Calculated properties

Q: What does r2SCAN give for β′-ZnAg (remark: not checked against measurements)?
A: The combined area of the spin-up and spin-down Fermi surfaces is 37.5 Å⁻², the v_F (Fermi-surface average) is 15.5 ×10⁵ m/s and the density of states at the Fermi level is 0.234 states/(eV atom).

Q: What does r2SCAN with spin–orbit coupling give for tetragonal Pd2LaSi2 (I4/mmm, no. 139) (remark: not checked against measurements)?
A: The combined area of the spin-up and spin-down Fermi surfaces is 24.8 Å⁻², the v_F (Fermi-surface average) is 6.71 ×10⁵ m/s and the density of states at the Fermi level is 0.450 states/(eV atom).

Task: estimate the r2SCAN result for θ-Ga2Cu (P4/mmm, no. 123) (remark: not checked against measurements).
Answer: combined area of the spin-up and spin-down Fermi surfaces 30.5 Å⁻², v_F (Fermi-surface average) 12.8 ×10⁵ m/s and density of states at the Fermi level 0.235 states/(eV atom)

Task: estimate the r2SCAN result for D022 Pd3Ta (remark: not checked against measurements).
Answer: combined area of the spin-up and spin-down Fermi surfaces 20.4 Å⁻², v_F (Fermi-surface average) 6.35 ×10⁵ m/s and density of states at the Fermi level 0.330 states/(eV atom)

Q: What does RPBE give for NaCl-type SnAs (remark: not checked against measurements)?
A: The combined area of the spin-up and spin-down Fermi surfaces is 31.1 Å⁻², the v_F (Fermi-surface average) is 14.2 ×10⁵ m/s and the density of states at the Fermi level is 0.344 states/(eV atom).

Q: What does RPBE give for L12 Ir3Zr (Pm-3m, no. 221) (remark: not checked against measurements)?
A: The combined area of the spin-up and spin-down Fermi surfaces is 37.1 Å⁻², the v_F (Fermi-surface average) is 5.98 ×10⁵ m/s and the density of states at the Fermi level is 0.755 states/(eV atom).

Task: estimate the r2SCAN result for cubic AlNbRu2 (Fm-3m, no. 225) (remark: not checked against measurements; it has a gap in HSE06, so may be no metal).
Answer: combined area of the spin-up and spin-down Fermi surfaces 1.37 Å⁻², v_F (Fermi-surface average) 3.61 ×10⁵ m/s and density of states at the Fermi level 0.0354 states/(eV atom)

Q: What does r2SCAN with spin–orbit coupling give for Heusler InCu2Sc (remark: not checked against measurements)?
A: The combined area of the spin-up and spin-down Fermi surfaces is 22.5 Å⁻², the v_F (Fermi-surface average) is 6.81 ×10⁵ m/s and the density of states at the Fermi level is 0.375 states/(eV atom).

Q: What does HSE06 give for monoclinic AlAu (P21/m, no. 11) (remark: not checked against measurements)?
A: The combined area of the spin-up and spin-down Fermi surfaces is 22.3 Å⁻², the v_F (Fermi-surface average) is 12.8 ×10⁵ m/s and the density of states at the Fermi level is 0.195 states/(eV atom).

Q: What does TASK give for L12 Rh3Sc (remark: not checked against measurements)?
A: The combined area of the spin-up and spin-down Fermi surfaces is 38.6 Å⁻², the v_F (Fermi-surface average) is 5.88 ×10⁵ m/s and the density of states at the Fermi level is 0.787 states/(eV atom).

Task: estimate the RPBE result for B2 MgAg (Pm-3m) (remark: not checked against measurements).
Answer: combined area of the spin-up and spin-down Fermi surfaces 32.2 Å⁻², v_F (Fermi-surface average) 13.3 ×10⁵ m/s and density of states at the Fermi level 0.299 states/(eV atom)

Task: estimate the HSE06 result for L12 InAg3 (remark: not checked against measurements).
Answer: combined area of the spin-up and spin-down Fermi surfaces 33.3 Å⁻², v_F (Fermi-surface average) 15.2 ×10⁵ m/s and density of states at the Fermi level 0.262 states/(eV atom)

Q: What does HSE06 give for yuanjiangite (SnAu) (remark: not checked against measurements)?
A: The combined area of the spin-up and spin-down Fermi surfaces is 27.9 Å⁻², the v_F (Fermi-surface average) is 13.8 ×10⁵ m/s and the density of states at the Fermi level is 0.299 states/(eV atom).

Task: estimate the r2SCAN with spin–orbit coupling result for Cr3Si-type AlMo3 (remark: not checked against measurements).
Answer: combined area of the spin-up and spin-down Fermi surfaces 21.1 Å⁻², v_F (Fermi-surface average) 5.16 ×10⁵ m/s and density of states at the Fermi level 0.419 states/(eV atom)

Task: estimate the RPBE result for AuCu3-type In3Y (Pm-3m, no. 221) (remark: not checked against measurements).
Answer: combined area of the spin-up and spin-down Fermi surfaces 26.2 Å⁻², v_F (Fermi-surface average) 9.01 ×10⁵ m/s and density of states at the Fermi level 0.544 states/(eV atom)

Task: estimate the r2SCAN with spin–orbit coupling result for B19 RhMo (remark: not checked against measurements; the lattice has imaginary phonons at 295 K in one or more functionals).
Answer: combined area of the spin-up and spin-down Fermi surfaces 47.3 Å⁻², v_F (Fermi-surface average) 6.26 ×10⁵ m/s and density of states at the Fermi level 0.733 states/(eV atom)

Q: What does r2SCAN give for YPd (Cmcm) (remark: not checked against measurements)?
A: The combined area of the spin-up and spin-down Fermi surfaces is 24.5 Å⁻², the v_F (Fermi-surface average) is 5.78 ×10⁵ m/s and the density of states at the Fermi level is 0.633 states/(eV atom).

Task: estimate the r2SCAN with spin–orbit coupling result for h-TiAl2 (with the a axis shorter than b) (remark: not checked against measurements).
Answer: combined area of the spin-up and spin-down Fermi surfaces 16.3 Å⁻², v_F (Fermi-surface average) 4.96 ×10⁵ m/s and density of states at the Fermi level 0.363 states/(eV atom)

Q: What does RPBE give for CaNi2Si (P63/mmc) (remark: not checked against measurements)?
A: The combined area of the spin-up and spin-down Fermi surfaces is 30.1 Å⁻², the v_F (Fermi-surface average) is 5.90 ×10⁵ m/s and the density of states at the Fermi level is 0.604 states/(eV atom).

Q: What does PBEsol give for tetragonal Cu2SrSi2 (I4/mmm, no. 139) (remark: not checked against measurements)?
A: The combined area of the spin-up and spin-down Fermi surfaces is 24.9 Å⁻², the v_F (Fermi-surface average) is 8.41 ×10⁵ m/s and the density of states at the Fermi level is 0.315 states/(eV atom).

Task: estimate the LAK result for CsCl-type AlRu (remark: not checked against measurements).
Answer: combined area of the spin-up and spin-down Fermi surfaces 54.8 Å⁻², v_F (Fermi-surface average) 7.36 ×10⁵ m/s and density of states at the Fermi level 0.772 states/(eV atom)

Q: What does r2SCAN (VASP) give for α-Ti (P63/mmc, no. 194) (remark: not checked against measurements; the lattice has imaginary phonons at 295 K in one or more functionals)?
A: The combined area of the spin-up and spin-down Fermi surfaces is 25.4 Å⁻², the v_F (Fermi-surface average) is 3.75 ×10⁵ m/s and the density of states at the Fermi level is 0.774 states/(eV atom).

Q: What does HSE06 give for OsSi (Pm-3m) (remark: not checked against measurements)?
A: The combined area of the spin-up and spin-down Fermi surfaces is 19.7 Å⁻², the v_F (Fermi-surface average) is 13.8 ×10⁵ m/s and the density of states at the Fermi level is 0.121 states/(eV atom).

Task: estimate the LAK result for NiAs-type BiNi (P63/mmc, no. 194) (remark: not checked against measurements).
Answer: combined area of the spin-up and spin-down Fermi surfaces 33.2 Å⁻², v_F (Fermi-surface average) 7.56 ×10⁵ m/s and density of states at the Fermi level 0.643 states/(eV atom)